Bi₂O₂ClBr, neutral Br antisite on the Cl site (BrCl) in a sheet, biaxial strain ε_∥ = -2%, cell size 24 atoms; WC; calculated largest gap near E_F: 2.639 eV; calculated energy gap between occupied and unoccupied states: 2.639 eV
Pt₃CuAl₂ (P4/mmm), neutral vacancy on the Cu sublattice (VCu), 24-atom host supercell; MS-PBEl; DOS within ~0.4 eV of E_F: 0.309 states/eV per atom
LiTaRuSi (F4̄3m), (110) slab, t_film = 19.1 Å; DFT (r2SCAN); E_vac − E_F: 3.60 eV
rock salt americium phosphide, (110) slab, t_film = 11.9 Å; DFT (r2SCAN); DOS within ~0.2 eV of E_F: 1.359 states/eV per atom; electron spin polarization in an energy window around E_F: 98.94 %; max. atomic spin moment m_s: 6.439 μB
BaPd₆Sb₄ (P6̄m2), Ge-for-Sb substitution (GeSb) (9-fold site), 1 in every 12 substituted; MACE-MPA-0 (machine-learned potential); energy of substitution: 0.13 eV
ordered K₂.₅Li₀.₅Sb (R3̄m); DFT (r2SCAN); heat of formation: -0.57 eV/atom
GaS (R-3m), Cr substituting for S, 25% Cr; DFT-LDA (remark: doubtful); net μ_spin per cell: 0.250 μB; max. atomic spin moment m_s: 0.245 μB
BaAg₄Sb₂ (P4₂/mnm), (100) slab, t_film = 4.2 Å; WC; DOS within ~0.2 eV of E_F: 0.248 states/eV per atom
CrB-type YGe, (110) slab, t_film = 7.9 Å; optB88-vdW (remark: doubtful: it includes the strain energy of another functional's geometry); surface energy γ: 1.64 J/m2
gamma-indium monoselenide (R3m), atomically thin sheet, 2 layers thick; rVV10; energy of cleavage: 0.33 J/m2
Ba2Pt6GeAs (R-3m), (11-20) surface, 6.7 Å film; DFT (r2SCAN); avg. NN distance r_NN: 2.592 Å; film thickness (nucleus to nucleus): 5.600 Å; shortest interatomic distance: 2.445 Å
BaSr3Cu4O6 (P1); optB88-vdW (remark: doubtful: it includes the strain energy of another functional's geometry); ΔH_mix relative to Ba₂Cu₂O₃ (C2/m) and Sr₂Cu₂O₃ (C2/m): 5.831 meV/atom
Sc6Cu5Zn (Cmmm), (010) surface, 13.7 Å film; hybrid DFT (HSE06); DOS within ~0.2 eV of E_F: 0.632 states/eV per atom
SrYAgSSe₂ (Cmcm), (110) slab, t_film = 3.9 Å; HSE03; calculated direct band gap: 1.843 eV
CdPbTa₂O₇ (Imma); LC-ωPBE (remark: doubtful: it includes the strain energy of another functional's geometry); ΔH_mix relative to Pb₂Ta₂O₇ (Fd3̄m) and Cd₂Ta₂O₇ (Fd3̄m): -33.95 meV/atom
Zr₆ZnN (P1̄); hybrid DFT (HSE06); DOS within ~0.4 eV of E_F: 0.607 states/eV per atom
SrHg2InBi (C2/m); hybrid DFT (HSE06); calculated energy band gap: 0.00 eV
BaRa₂Al₃Si₃H₃ (R3); DFT (PBEsol); V/N: 21.2 A^3/atom
anatase titanium dioxide; MS1; calculated largest gap near E_F: 2.642 eV; calculated energy gap between occupied and unoccupied states: 2.642 eV [lab value: band gap 3.2 eV (anatase, bulk value)]
Gd₂Tl (P6₃/mmc); HISS; DOS within ~0.2 eV of E_F: 0.585 states/eV per atom; electron spin polarization in an energy window around E_F: 58.03 %; max. atomic spin moment m_s: 7.604 μB
CsRbNa₂Cu₂P₂ (Pm); MACE-MPA-0 (machine-learned potential); aggregate shear-wave velocity V_S: 1.670 km s⁻¹; θ_D from elastic constants: 182.8 K
LaRhSi₂ (P2₁/m); DFT (r2SCAN); DOS within ~0.2 eV of E_F: 0.617 states/eV per atom
Nb₃ReSe₈ (Cm), atomically thin sheet, 2 layers thick; rVV10; magnetization M: 0.09 μB/atom
CoNi₄Si₁₀ (I4/m), (101) slab, t_film = 9.1 Å; vdW-DF-C09 (remark: doubtful: it includes the strain energy of another functional's geometry); surface energy γ: 1.95 J/m2
Cr2Ag2SbS6 (C2/m), (010) surface, 10.7 Å film; HISS; magnetization M: 0.45 μB/atom
Au2AgZn (P4/mmm); PET-MAD-S 1.6 (machine-learned potential) (remark: without LO-TO splitting); highest optical phonon frequency at Γ: 166 cm^-1
lithium niobite (P6₃/mmc), Ir-for-Li substitution (IrLi), with 25% iridium; DFT-LDA (remark: doubtful: the moment doesn't fit the electron count, so bands are partly filled on this k-mesh); net μ_spin per cell: 1.657 μB; max. atomic spin moment m_s: 1.431 μB
BaSrCrO₄ (P2₁/m), (100) slab, t_film = 11.1 Å; hybrid DFT (HSE06); VBM depth below vacuum: 4.56 eV
Al₇P₃As₄ (P1), S-for-As substitution (SAs) (site 4 of 4), 1 in every 8 substituted; optB86b-vdW; calculated largest gap near E_F: 1.430 eV; calculated energy gap between occupied and unoccupied states: 0.000 eV
TaMoCo₃Al₇ (P1), Si-for-Al substitution (SiAl) (next to 10 Al, 1 Mo and 1 Ta), 1 in every 21 substituted; r2SCAN+rVV10; energy of substitution: 0.14 eV
TiCo₆Si₆ (P6/mmm); HSE03; DOS within ~0.4 eV of E_F: 0.274 states/eV per atom; electron spin polarization in an energy window around E_F: -3.38 %; max. atomic spin moment m_s: 0.689 μB
PbCdSnS₃ (P3m1), (112̄0) slab, t_film = 8.1 Å; DFT (r2SCAN); E_vac − E_CBM: 3.24 eV